r2SCAN on HSE06 geometries gives Mn_B in BN (F-43m) (charge +1, spin 1/2, about D2d symmetry, nucleus: B with 4 N at 1.54 to 1.57 Å, 2.62 Å from the atom with the most spin, mean of 8 alike) (remark: in a test radical the isotropic part was over 25% off the all-electron value) an a_iso(¹¹B) of 3.64 MHz and a b(¹¹B) (A∥ = a + 2b) of 1.50 MHz.